## MoO2Br2(a) → MoO2Br(a) + Br(a) on the Mo(110) surface with a preadsorbed hydrogen density of 10.7 atoms/nm², 1.12 nm² of surface per periodic cell
harmonic transition-state theory on r²SCAN+rVV10//rev-vdW-DF2 results
remark: the same calculation in rev-vdW-DF2 missed its lab check on clean surfaces' barriers; the layer rearranges into a higher form than its reference, and a lower one may exist; may be too fast, as any rise to the separated fragments isn't counted
decadic logarithm of the reactive sticking coefficient at 300 °C in the absence of blocking by the layer: 0.0